Relaxed structures from a DFT study of the aqueous cleavage of the Si-O bond of Si(OH)3-OAl(OH)2(H2O) (a cluster model of a silicate of Al) by HF; 3 further explicit waters

They can include metastable forms and fragments. Learned potentials proposed many of the starting structures.

An intermediate (1 Al, 1 F, 14 H, 10 O and 1 Si atoms, singlet), relaxed in B3LYP-D4 in a continuum of water:
27
pbc="F F F"
O -2.564 0.527 -0.154
Al -1.029 -0.055 -1.226
O -1.871 0.23 -2.742
O -1.165 -1.763 -0.437
O 0.009 1.013 -0.326
Si 1.457 1.053 0.418
O 1.964 -0.273 1.357
O 2.395 2.445 0.386
O 2.311 0.389 -0.984
F 0.681 1.698 1.935
O 0.478 -0.816 -2.237
O -1.842 0.945 2.325
O 1.05 -2.665 0.488
H -3.416 0.067 -0.22
H -2.746 0.633 -2.689
H -1.824 -1.878 0.266
H -0.29 -2.186 -0.104
H 1.702 -0.198 2.286
H 2.185 3.053 1.109
H 3.196 0.04 -0.813
H 1.637 -3.006 -0.204
H 1.335 -0.404 -1.852
H 0.466 -0.647 -3.191
H -0.913 1.263 2.207
H -2.308 1.666 2.776
H -2.367 0.688 0.824
H 1.471 -1.82 0.803
